When Ce2Rb3ScSe6 (C2/m) is calculated with r²SCAN+rVV10 shifted to the HSE06 gap, the photon energy hν at the 1 per micron onset of direct absorption is 3.18 eV, the calculated absorption onset energy minus bandgap is 0.39 eV, the photon energy hν at the 10 per micron onset of direct absorption is 5.02 eV, the coefficient of direct absorption for 589 nm light is 0.00 per μm and the limiting efficiency of a 0.5-micrometre-thick solar cell based on the direct absorption spectrum is 2.0 %.

We ran r²SCAN+U shifted to the HSE06 gap on CoHfF6 (R-3m) and found that its photon energy hν at the 1 per micron onset of direct absorption is 7.08 eV, its calculated absorption onset energy minus bandgap is 1.94 eV, its photon energy hν at the 10 per micron onset of direct absorption is 7.16 eV, its coefficient of direct absorption for 589 nm light is 0.00 per μm and its limiting efficiency of a 0.5-micrometre-thick solar cell based on the direct absorption spectrum is 0.0 %.

When BiCa2O6Tm (R3) is calculated with r²SCAN shifted to the HSE06 gap (remark: 4f levels left out), the photon energy hν at the 1 per micron onset of direct absorption is 3.91 eV, the calculated absorption onset energy minus bandgap is 0.18 eV, the photon energy hν at the 10 per micron onset of direct absorption is 4.14 eV, the coefficient of direct absorption for 589 nm light is 0.00 per μm and the limiting efficiency of a 0.5-micrometre-thick solar cell based on the direct absorption spectrum is 0.1 %.

When BaGePbS4 (P21/m) is calculated with r²SCAN+rVV10 shifted to the HSE06 gap, the photon energy hν at the 1 per micron onset of direct absorption is 3.46 eV, the calculated absorption onset energy minus bandgap is 0.28 eV, the photon energy hν at the 10 per micron onset of direct absorption is 3.78 eV, the coefficient of direct absorption for 589 nm light is 0.00 per μm and the limiting efficiency of a 0.5-micrometre-thick solar cell based on the direct absorption spectrum is 1.4 %.

We ran r²SCAN+U shifted to the HSE06 gap on B2CaMnO5 (P21/c) and found that its photon energy hν at the 1 per micron onset of direct absorption is 5.63 eV, its calculated absorption onset energy minus bandgap is 0.71 eV, its photon energy hν at the 10 per micron onset of direct absorption is 6.60 eV, its coefficient of direct absorption for 589 nm light is 0.00 per μm and its limiting efficiency of a 0.5-micrometre-thick solar cell based on the direct absorption spectrum is 0.0 %.

When C22H36MnN6O12 (P-1) is calculated with r²SCAN+rVV10 shifted to the HSE06 gap, the photon energy hν at the 1 per micron onset of direct absorption is 5.04 eV, the calculated absorption onset energy minus bandgap is 1.67 eV, the photon energy hν at the 10 per micron onset of direct absorption is 5.11 eV, the coefficient of direct absorption for 589 nm light is 0.00 per μm and the limiting efficiency of a 0.5-micrometre-thick solar cell based on the direct absorption spectrum is 0.1 %.

We ran r²SCAN+U shifted to the HSE06 gap on O4SiV2 (Pnma) and found that its photon energy hν at the 1 per micron onset of direct absorption is 3.97 eV, its calculated absorption onset energy minus bandgap is 0.96 eV, its photon energy hν at the 10 per micron onset of direct absorption is 4.41 eV, its coefficient of direct absorption for 589 nm light is 0.00 per μm and its limiting efficiency of a 0.5-micrometre-thick solar cell based on the direct absorption spectrum is 0.3 %.

When rubidium metaphosphate (Cmcm) is calculated with r²SCAN shifted to the HSE06 gap, the photon energy hν at the 1 per micron onset of direct absorption is 7.10 eV, the calculated absorption onset energy minus bandgap is 0.74 eV, the photon energy hν at the 10 per micron onset of direct absorption is 8.74 eV, the coefficient of direct absorption for 589 nm light is 0.00 per μm and the limiting efficiency of a 0.5-micrometre-thick solar cell based on the direct absorption spectrum is 0.0 %.

When C14H20Cl2N2Na2O7S2 (C2) is calculated with r²SCAN+rVV10 shifted to the HSE06 gap, the photon energy hν at the 1 per micron onset of direct absorption is 4.76 eV, the calculated absorption onset energy minus bandgap is 0.04 eV, the photon energy hν at the 10 per micron onset of direct absorption is 4.83 eV, the coefficient of direct absorption for 589 nm light is 0.00 per μm and the limiting efficiency of a 0.5-micrometre-thick solar cell based on the direct absorption spectrum is 0.0 %.

We ran r²SCAN+rVV10 shifted to the HSE06 gap on SrNi(CN)4·5H2O (C2/m) and found that its photon energy hν at the 1 per micron onset of direct absorption is 3.77 eV, its calculated absorption onset energy minus bandgap is 0.00 eV, its photon energy hν at the 10 per micron onset of direct absorption is 3.82 eV, its coefficient of direct absorption for 589 nm light is 0.00 per μm and its limiting efficiency of a 0.5-micrometre-thick solar cell based on the direct absorption spectrum is 0.3 %.

When CeK2O8P2 (I41/amd) is calculated with r²SCAN shifted to the HSE06 gap, the photon energy hν at the 1 per micron onset of direct absorption is 3.18 eV, the calculated absorption onset energy minus bandgap is 0.03 eV, the photon energy hν at the 10 per micron onset of direct absorption is 3.24 eV, the coefficient of direct absorption for 589 nm light is 0.00 per μm and the limiting efficiency of a 0.5-micrometre-thick solar cell based on the direct absorption spectrum is 2.9 %.

We ran r²SCAN+rVV10 shifted to the HSE06 gap on C3H4N4O2 (P21/c) and found that its photon energy hν at the 1 per micron onset of direct absorption is 6.36 eV, its calculated absorption onset energy minus bandgap is 0.02 eV, its photon energy hν at the 10 per micron onset of direct absorption is 7.03 eV, its coefficient of direct absorption for 589 nm light is 0.00 per μm and its limiting efficiency of a 0.5-micrometre-thick solar cell based on the direct absorption spectrum is 0.0 %.